According to r²SCAN on HSE06 geometries, a complex of N replacing O and a missing O atom in rocksalt MgO (charge 0, spin 1/2, about C2v symmetry, nucleus: Mg with 5 O at 2.02 to 2.10 Å, 3.12 Å from the atom with the most spin, mean of 2 alike) (remark: the isotropic part lacks core polarization) has a ²⁵Mg Fermi contact term a_iso of -11.7 MHz and an anisotropic ²⁵Mg hyperfine coupling constant b (A∥ = a + 2b) of -1.47 MHz.
At the r²SCAN on HSE06 geometries level, a complex of a substitutional Ge atom and a substitutional Mg atom in C (space group No. 227) (charge +1, spin 1/2, about Cs symmetry, nucleus: Mg with 9 C at 1.83 to 2.12 Å and 1 Ge at 2.25 Å, part of the defect, 1.86 Å from the atom with the most spin) (remark: the isotropic part lacks core polarization) shows a ²⁵Mg Fermi contact term a_iso of -0.41 MHz and an anisotropic ²⁵Mg hyperfine coupling constant b (A∥ = a + 2b) of -2.25 MHz.